crystal & symmetry & case & method & result \\
\hline
LaY$_5$Sc$_2$O$_{12}$ & P1 & P = 3 GPa & r2SCAN & first-shell Y bond distance (max.) 2.349 Å; relative volume variation -1.907 % \\
SrYMg$_4$Pt$_2$ & Amm2 & - & r2SCAN & first-shell Y bond distance (max.) 3.494 Å \\